Simulation summary

With r2SCAN+rVV10, we obtain for Ba₃V₂Se₃S₄ (#173) a mean Bader charge (Ba) of 1.49 e, a mean Bader charge (V) of 1.50 e, a mean Bader charge (Se) of -0.92 e and a mean Bader charge (S) of -1.18 e. With r2SCAN meta-GGA, we obtain for Sc2Ta4C3P3 (C2/c) a plasma frequency of 3.17 eV, a rms Fermi velocity of 4.53 ×10⁵ m/s, a resistivity times mean free path of 22.9 ×10⁻¹⁶ Ω m², a lowest plasma frequency of 2.31 eV, a highest plasma frequency of 3.57 eV and a resistivity times mean free path along best axis of 18.1 ×10⁻¹⁶ Ω m².